Computed values

In4GaSb5 (Imm2), +2.4% biaxial strain in the (001) plane, other dimensions held | DFT (PBEsol) (remark: without LO-TO splitting) | highest Γ-point phonon frequency 187 cm-1
Ge3Si2C (P3m1), +1.6% biaxial strain in the (11-20) plane | SG4 | atomic volume 18.3 Å^3/atom
Ba2ZnGa (P4/mmm) | DFT (PBEsol) | elastic stiffness coefficient c13 18.16 GPa | elastic stiffness coefficient c33 42.49 GPa | elastic stiffness coefficient c44 23.60 GPa | Drude plasma energy ħω_p averaged over directions 3.938 eV | ab-plane unscreened plasma frequency 3.643 eV | ω_p ∥ c 4.470 eV
Ba3SrAg4Se6 (Cm), -1.5% biaxial strain in the (100) plane | B3PW91 | calculated smallest direct gap 2.313 eV
Ba3Ga3Ge2SbO14 (P321) | DFT (PBEsol) | formation energy -2.22 eV per atom
GaAl2As3 (P3m1), +2% biaxial strain in the (10-10) plane, other dimensions held | DFT-LDA | calculated VBM–CBM gap 0.77 eV
MnRh2Sb (Fm-3m), on the lattice of MnCo2Sb | DFT (r2SCAN) | electronic DOS in a window of about ±0.2 eV centered on the Fermi energy 0.745 states/eV per atom | average Fermi velocity 3.767 10⁵ m/s | spin polarization ratio near the Fermi energy -47.15 % | max. atomic spin moment m_s 3.921 μB
LiSrRhF6 (P312) | DFT-LDA | calculated VBM–CBM gap 2.10 eV
Al3N2P (P3m1) | DFT (PBEsol) | electronic DOS in a window of about ±0.4 eV centered on the Fermi energy 0.068 states/eV per atom | arithmetic mean of the Voigt and Reuss shear moduli 66.40 GPa | Young's modulus E in the Hill approximation 171.7 GPa | elastic stiffness coefficient c11 228.4 GPa | elastic stiffness coefficient c12 87.59 GPa | elastic stiffness coefficient c13 88.26 GPa
NaMgBN2 (I-4m2), -2.25% uniaxial strain along [001], other dimensions held | DFT (r2SCAN) | minimum optical phonon frequency ω_min at the Γ point (imaginary modes negative) 176.1 cm-1 | orientationally averaged electronic relative permittivity ε_r,∞ 2.918 | n_∞ (orientational average) 1.708 | refractive index difference n_e − n_o 0.204
Ba2MgS2Br2 (I4/mmm), -2% biaxial strain in the (100) plane | r2SCANh | calculated VBM–CBM gap 3.58 eV
TaIr3Al2 (P4/mmm) | SevenNet-0 (machine-learned potential) | atomic volume 14.4 Å^3/atom
β-BaZrP2O8 | LDA+U | calculated VBM–CBM gap 3.86 eV
Li2SrPbAs2 (P-3m1) | DFT (r2SCAN) | atomic volume 22.8 Å^3/atom
Sr2MnTeO6 (I4/m) | DFT (r2SCAN) (remark: not the ground state) | unit-cell edge length a 5.642 Å | c lattice constant 8.143 Å | calculated density 5.814 g cm⁻³ | average distance from each atom to its closest neighbor 2.087 Å
RbPtO6Cl (P312), +0.5% uniaxial strain along [0001] | r2SCAN+rVV10 | strain energy 0.078 meV/atom | stress along the uniaxial loading direction (positive for tension) 0.341 GPa
Sc3Y2N5 (I4/mmm) | PET-OMAD-S (machine-learned potential) (remark: without LO-TO splitting) | highest Γ-point phonon frequency 654 cm-1
cassiterite (tin(IV) oxide), +3.6% uniaxial strain along [001], other dimensions held | PET-OMAD-S (machine-learned potential) | strain energy 17.64 meV/atom | stress along the uniaxial loading direction (positive for tension) 12.45 GPa
PbP (P-3m1) | OFR2 | average Fermi velocity 7.572 10⁵ m/s
1T-vanadium(IV) telluride, -1.5% biaxial strain in the (0001) plane | rVV10 | electronic DOS in a window of about ±0.2 eV centered on the Fermi energy 0.877 states/eV per atom | average Fermi velocity 1.910 10⁵ m/s | spin polarization ratio near the Fermi energy 59.92 % | max. atomic spin moment m_s 1.256 μB | strain energy 2.341 meV/atom | average in-plane stress (σ_xx + σ_yy)/2 (tensile > 0) -0.937 GPa
YZrZn2 (Fm-3m) | SevenNet-l3i5 (machine-learned potential) | formation energy -0.29 eV per atom
Fr2K2OI2 (I4/mmm) | optPBE-vdW | elastic stiffness coefficient c44 -0.58 GPa
Hg2AtBr3 (Cm) | PET-MAD-S 1.6+D3(BJ) (machine-learned potential) | atomic volume 34.9 Å^3/atom
V2Co3Al (P4/mmm) | PET-OMat-S (machine-learned potential) (remark: without LO-TO splitting) | highest Γ-point phonon frequency 356 cm-1
Ba2LaNbO6 (C2/m) | LC-ωPBE (remark: without LO-TO splitting) | highest Γ-point phonon frequency 806 cm-1
YPdCdGe2 (I-4m2) | hybrid DFT (HSE06) (remark: without LO-TO splitting) | highest Γ-point phonon frequency 288 cm-1
LiMgPdSn-type CrFeCoGa | OFR2 (remark: doubtful: the cells may be in different spin or electronic states, so their differences needn't come from the stated change) | electronic DOS in a window of about ±0.2 eV centered on the Fermi energy 0.927 states/eV per atom | average Fermi velocity 2.240 10⁵ m/s | spin polarization ratio near the Fermi energy -35.34 % | max. atomic spin moment m_s 2.881 μB
Hg2SnSiAs4 (I-4) | DFT (r2SCAN) | formation energy -0.05 eV per atom
NiAuAl2 (P3m1) | HSE12+SOC | calculated VBM–CBM gap 0.00 eV
WPd2Ag (P4/mmm), +1.5% biaxial strain in the (001) plane | DFT (r2SCAN) | ε_zz (z normal to the (001) plane) -1.588 %
Pb3Hg5S6Se2 (P3m1), on the lattice of Cd3Hg5S6Se2 | DFT (r2SCAN) | minimum optical phonon frequency ω_min at the Γ point (imaginary modes negative) -45.80 cm-1
La2NiCuC (P4/mmm), on the lattice of La2NiZnC | r2SCAN+rVV10 | electronic DOS in a window of about ±0.2 eV centered on the Fermi energy 0.795 states/eV per atom | max. atomic spin moment m_s 0.000 μB